Simulation summary

[r2SCAN] V3Fe in Pm-3n, Co_{Fe} center, 1 in 8: electronic density of states near the Fermi level (within about 0.4 eV) = 0.774 states/eV per atom
[PBEsol] MgPb2S2Se in P-3m1 (remark: doubtful: the gap is so narrow that the bands may be inverted): effective mass of electrons = 0.25 m_e